DFT results

gas-phase ion-pair formation e⁻ + AlCl2(OSiMe3) → AlCl(OSiMe3)⁺ (rearranged) + Cl⁻ + e⁻ by PBE0-D3(BJ)//ωB97X-D3(BJ) (remark: not checked against measurements) -> thermochemical threshold energy at 0 K 8.12 eV
the gas-phase reaction InMe2(SiH3) → InMe2 + SiH3 by a collision-limit estimate on PBE0-D3(BJ) (remark: not checked against measurements) -> log10 of an upper bound on the high-pressure rate constant in s⁻¹ (200 °C) -10.7, log10 of an upper bound on the high-pressure rate constant in s⁻¹ (300 °C) -5.8, log10 of an upper bound on the high-pressure rate constant in s⁻¹ (400 °C) -2.4
amorphous HfO₂ surface with an OH density of 6.7 nm⁻², reaction O-H* + Hf(NMe2)4 → O-Hf(NMe2)3* + HNMe2 (Hf(NMe2)4 = tetrakis(dimethylamido)hafnium) at a full inhibitor layer of chlorotrimethylsilane (bound by SiMe3Cl + H* → SiC3H9* + HCl; 2.5 per nm²), 1.19 nm² cell by rev-vdW-DF2//r2SCAN+rVV10 (remark: not checked against measurements; a surface atom is drawn up, over an unknown barrier; from a constrained structure, not a true saddle; one patch of a glass that a learned potential made; the true top may be higher) -> transition-state energy (relative to the separated reactants) 0.79 eV, activation barrier (from the adsorbed state) 1.52 eV, shift of the transition-state energy by the inhibitor (inhibited less uninhibited surface, each at its best site) 2.46 eV
defect complex of an oxygen vacancy and an added sulfur atom near the a-HfO₂/a-InGa₃Zn₂O₈ heterointerface, 0.7 Å into the amorphous InGa3Zn2O8 from interface 1 by HISS (remark: one site in one model; a metastable level in HSE06; the glass itself may hold the carrier; includes a wider rearrangement of the stack; the same calculation in HSE06 missed its lab check) -> transition level above valence band of amorphous InGa3Zn2O8 (+2/+1) 3.64 eV
atomic Br on Mo(110) by detailed balance with unit sticking on optB88-vdW//rev-vdW-DF2 (remark: the same calculation in rev-vdW-DF2 missed its lab check on binding energies) -> log10 of the desorption rate constant in s⁻¹ (200 °C) -28.0, log10 of the desorption rate constant in s⁻¹ (300 °C) -20.7, log10 of the desorption rate constant in s⁻¹ (400 °C) -15.5
methylated amorphous SiO₂ with 2.8 × 10¹⁴ Si-CH₃/cm² and 1.4 × 10¹⁴ OH/cm² (SiOCH model), reaction OH* + phenol → OPh* + H2O, 1.45 nm² cell by optB88-vdW//r2SCAN+rVV10 (remark: not checked against measurements; one patch of a glass that a learned potential made; the slab may have a lower form) -> reaction energy (from the separated reactants to the adsorbed products) -0.74 eV, reaction energy (from the separated reactants to the separated products) -0.42 eV, desorption energy of the gaseous product 0.32 eV
HF adsorbed on the Si-terminated C54 TiSi₂(111) surface by optB88-vdW//rev-vdW-DF2 (remark: the same calculation in rev-vdW-DF2 missed its lab check on binding energies) -> harmonic free energy of adsorption at 10 Pa (200 °C) 0.70 eV, harmonic free energy of adsorption at 10 Pa (300 °C) 0.88 eV, harmonic free energy of adsorption at 10 Pa (400 °C) 1.06 eV
hydroxylated α-Al2O3(0001), with 15.3 bridging OH per nm², band of the O-H stretch of OH bonded to two Al (the lower in wavenumber of 2 such; 2 modes per cell) at the reacting site before the step O-H* + HfCl4 → O-HfCl3* + HCl, 1.4 nm² cell by r2SCAN+rVV10 (remark: not checked against measurements) -> infrared intensity (per cell, field normal to the surface) 16 km/mol
clean (0001) facet of Ru, reaction [C2H3N3]* + Ru(tmm)(CO)3 → [C2H3N3]Ru(tmm)(CO)2* + CO (Ru(tmm)(CO)3 = tricarbonyl(trimethylenemethane)ruthenium) at a full inhibitor layer of 1,2,4-triazole (bound by triazole → C2H3N3*; 3.8 per nm²), less one molecule per cell,, 1.57 nm² cell, gas at 10 Pa by transition-state theory on rev-vdW-DF2//r2SCAN+rVV10 (remark: not checked against measurements; from a constrained structure, not a true saddle; other bonds change too; the rate leaves out the wait in a deeper state, so may be far too fast; the top may be a constrained point on the way into the layer; with estimated vibrations) -> log10 of the net rate per site in s⁻¹, ignoring competing reactions (150 °C) 1.8, log10 of the net rate per site in s⁻¹, ignoring competing reactions (250 °C) 1.3, log10 of the net rate per site in s⁻¹, ignoring competing reactions (350 °C) 1.0
β-Si3N4 in P63/m, Mg on Si's site, charge 0, Cs symmetry, local vibrational mode: the 4th highest of 6, mostly of atoms other than the defect's Mg, in a phonon gap by DFT (r2SCAN) (remark: its lab check passed, but had no case like this; a nearby empty level may soften the modes too much) -> harmonic wavenumber 826 cm-1, harmonic wavenumber (²⁶Mg in place of ²⁴Mg at the defect's Mg) 824 cm-1, harmonic wavenumber (¹⁵N in place of ¹⁴N at an N 1.96 Å from the defect's Mg) 810 cm-1
Rb–Sr pair (neutral atoms, isolated), lowest electronic state found by scalar-relativistic r2SCAN -> energy of the next electron configuration found above the lowest (1 Å apart) 0.79 eV, energy of the next electron configuration found above the lowest (1.1 Å apart) 0.23 eV, energy of the next electron configuration found above the lowest (1.2 Å apart) 0.19 eV, energy of the next electron configuration found above the lowest (1.3 Å apart) 0.12 eV, energy of the next electron configuration found above the lowest (1.4 Å apart) 0.58 eV, energy of the next electron configuration found above the lowest (1.5 Å apart) 0.44 eV
one Al atom on free-standing monolayer InSe with one Se vacancy in the upper face by RPBE on r2SCAN+rVV10 geometries (remark: not checked against measurements; a lower state that displaces an atom of the sheet isn't counted) -> barrier to pass through the sheet from its deepest site 1.05 eV
cyclic C(O)CCCHCHCHCHCH adsorbed on the Cu(111) surface by rev-vdW-DF2 (remark: this method missed its lab check) -> formation energy (against H2O(g), CH4(g) and H2(g)) 11.60 eV
Ge-I, Cu substitutional (Cu(Ge)), in its lowest form at each charge by hybrid DFT (HSE06) (remark: the spin is unsure; a charge isn't stable at this strain) -> change in formation energy at -2% biaxial strain in the (001) plane in the most favourable orientation (charge 0) -65 meV, change in formation energy at +2% biaxial strain in the (001) plane in the most favourable orientation (charge 0) -8 meV
F⁻ attack on Si(OH)F₂-CH₂SiH₃ (a cluster representing SiC or SiCO) with Si–C cleavage in water, 3 further explicit waters, etchant at 1 mol/L, associative path by ωB97M-V/C-PCM//B3LYP-D4 (remark: this method missed its lab check) -> Gibbs energy barrier at 25 °C (largest rise from the reactants or any minimum reached first) 131.6 kJ/mol, log10 of the Eyring rate per bond in s⁻¹ (25 °C, 1 mol/L of etchant) -10.3
GaN(101̄0) with full NH₂ coverage of the surface Ga sites and full H coverage of the surface N sites (one per site), reaction N-H* + N-GaMe2* → (N)2GaMe* + CH4 (later ligand exchange; following N-H* + GaMe3 → N-GaMe2* + CH4; the grafted Ga is bonded to one N and one NH2 of the surface), 0.99 nm² cell by HSE06-D3(BJ)//r2SCAN+rVV10 (remark: r2SCAN+rVV10 missed its lab check on barriers; a lower path may exist; other bonds change too) -> reverse barrier (from the adsorbed products) 1.25 eV
the gas-phase dissociative electron attachment e⁻ + Ta(NEt2) → Ta + NEt2⁻ by r2SCAN-D4//ωB97X-D3(BJ) (remark: not checked against measurements; an atom's spin-orbit lowering may be too small) -> thermochemical threshold energy at 0 K 3.05 eV
fluorinated monoclinic HfO2(-111), with 18.3 F per nm², reaction Hf(OCH3)2* + F* + Si(CH3)3(OCH3)(g) → Hf(OCH3)3* + SiF(CH3)3(g) at a top Hf atom (originally bonded to already come out onto the surface, 6.3 Å from its site, and has 6 F), in a rebuilt form of the surface, 1.31 nm² cell by ωB97M-V//r2SCAN+rVV10 (remark: not checked against measurements; includes a rearrangement of the surface; the surface has many rebuilt forms, and lower ones may exist; the surface is metastable, as it has a lower form) -> reaction energy of the ligand's uptake -0.35 eV
AlF₂* → AlF* + F* on the Al-terminated Al₃Ta(110) surface by rev-vdW-DF2 (remark: this method missed its lab check; the top lies below the separated reactants or products) -> activation barrier from the adsorbed reactant 0.67 eV
F-atom loss on electron ionization of gaseous CFBr₂I (products: CBr₂I⁺ + F + 2 e⁻) by r2SCAN-D4//ωB97X-D3(BJ) -> thermochemical threshold energy at 0 K 11.91 eV
m-ZrO₂(1̄11) hydroxylated with 4.5 bridging OH nm⁻², reaction [C4H8O]H* + Hf(NMe2)4 → [C4H8O]Hf(NMe2)3* + HNMe2 (Hf(NMe2)4 = tetrakis(dimethylamido)hafnium) at a full inhibitor layer of butanal (bound by butanal + H* → C4H9O*; 3.0 per nm²), less one molecule per cell,, 1.33 nm² cell, gas at 10 Pa by transition-state theory on HSE06-D3(BJ)//r2SCAN+rVV10 (remark: not checked against measurements; an unconfirmed saddle; with estimated vibrations) -> log10 of the rate constant of the reaction from the adsorbed state in s⁻¹ (250 °C) 0.5
single H2O inserted into amorphous In-Ga-Zn oxide (2:1:3 cation ratio) as an intact molecule or an OH pair, at a site beside a void where it rests at charge 0 as two hydroxyls, with O bonded to Zn at 2.08 Å, In at 2.20 Å, In at 2.30 Å, and O bonded to Zn at 2.00 Å, Zn at 2.01 Å, Zn at 2.31 Å by DFT (r2SCAN) (remark: a learned potential made the glass; not checked against measurements, and a related check on crystals missed; one site in one model; includes a lasting rearrangement of the glass) -> energy as two hydroxyls less that as the whole molecule -0.49 eV
face-centered cubic Au, Pt substitutional (Pt(Au)) by DFT-PBEsol (remark: this method missed its lab check) -> relaxation volume -2.3 Å³, slope of the formation energy with tensile biaxial strain in the (111) plane 15 meV/%, slope of the formation energy with tensile strain under uniaxial stress along [100] 2 meV/%
Sb substituting for S in free-standing monolayer 2H-WS₂ by rev-vdW-DF2 (remark: such values missed their lab check) -> transition level above valence band (+1/0) -0.23 eV, transition level below conduction band (+1/0) 2.10 eV, transition level relative to the vacuum level (+1/0) -6.16 eV, transition level above valence band (0/-1) 0.70 eV, transition level below conduction band (0/-1) 1.16 eV, transition level relative to the vacuum level (0/-1) -5.22 eV
polar orthorhombic (Pca21) ZrO2 with Y on 12.5% of the cation sites and compensating vacancies on 3.12% of the O sites, with the dopants filling adjacent cation planes in turn, normal to the polar phase's c axis, stress-free, Zr28Y4O62 cell, single domain, axis 1 the long one and 3 along the polarization as counted from fluorite by DFT (r2SCAN) (remark: not checked against measurements; the polar phase is strongly distorted; functionals disagree widely) -> piezoelectric constant d33 2.4 pm/V, piezoelectric constant d33,f of a clamped film (along c) 1.54 pm/V
the gas-phase reaction MoOF4 + Si(NH2)(OSiH3)3 → MoO(NHSi(OSiH3)3)F3 + HF, second reactant: a molecular model of an amino group on oxide; surface modeled: silicon oxynitride by r2SCAN-D4//ωB97X-D3(BJ) (remark: not checked against measurements; the saddle lies below the separated products) -> activation enthalpy at 298 K (from separated reactants, singlet path) 18.2 kJ/mol
gas-phase reaction HfMe3 → HfMe2 + Me by a collision-limit estimate on ωB97M-V//PBE0-D3(BJ) (remark: not checked against measurements) -> log10 of an upper bound on the high-pressure rate constant in s⁻¹ (200 °C) -15.9, log10 of an upper bound on the high-pressure rate constant in s⁻¹ (300 °C) -10.2, log10 of an upper bound on the high-pressure rate constant in s⁻¹ (400 °C) -6.1
heavily doped Si (Fd-3m) with Bi substituting for 1.56% of the host atoms (7.7×10²⁰ cm⁻³), periodic array of neutral dopants, at the undoped r2SCAN lattice, no spin-orbit coupling by TASK on r2SCAN geometries (remark: the same calculation in HSE06 missed its lab check) -> Fermi level above the valence band edge 1.161 eV
CHOH* ⟶ CH* + OH* dissociation on the mixed Ru/Si-terminated (110) facet of RuSi (CsCl type) by harmonic transition-state theory on optB88-vdW//rev-vdW-DF2 (remark: the same calculation in rev-vdW-DF2 missed its lab check on barriers) -> log10 of the forward rate constant in s⁻¹ (200 °C) 5.3, log10 of the forward rate constant in s⁻¹ (300 °C) 6.5, log10 of the forward rate constant in s⁻¹ (400 °C) 7.4, log10 of the backward rate constant in s⁻¹ (300 °C, per site at unit coverages) 0.1
normal Zn-O bond near the amorphous SiO₂/amorphous InGaZnO₄ interface (model 2), 0.1 Å into the amorphous SiO2 from interface 1, total charge 0, reaction: Zn-O + H2O → Zn-OH + H-O by DFT (r2SCAN) (remark: one path at one site in one model; the start is hardly a minimum; only H's modes are counted, with one too many at the saddle; not checked against measurements) -> zero-point correction to the forward barrier (with hydrogen) -0.068 eV, zero-point correction to the forward barrier (with deuterium) -0.048 eV, zero-point correction to the reverse barrier (with hydrogen) -0.059 eV, zero-point correction to the reverse barrier (with deuterium) -0.042 eV, zero-point correction to the reaction energy (with hydrogen) -0.008 eV, zero-point correction to the reaction energy (with deuterium) -0.006 eV
CH₃CH₂CH₂CH₃* → CH₃CH₂CH₂CH₂* + H* on the Al-terminated RuAl(100) surface by r2SCAN+rVV10//rev-vdW-DF2 (remark: the same calculation in rev-vdW-DF2 missed its lab check) -> activation barrier from the adsorbed reactant 1.50 eV, energy of the transition state relative to the gas-phase reactant 1.11 eV
the gas-phase reaction Si(CH3)3(OCH3) + cyclo[NHSiH2NHSiH2] → Si(CH3)3(NHSiH2NHSiH2OCH3), second reactant: a molecular model of a silazane ring of two Si; surface modeled: silicon nitride by ωB97X-D3(BJ) (remark: a structure keeps a stray imaginary mode) -> activation entropy at 298 K and 1 bar (from separated reactants, singlet path) -220.2 J/(mol K), zero-point contribution to the activation enthalpy (from separated reactants, singlet path) 16.0 kJ/mol